{"formula": "Al3BN2P2", "sg": "P-4m2", "case": "+1.6% biaxial strain in the (001) plane", "xc": "DFT (LDA)", "calculated smallest direct gap [eV]": 0.557}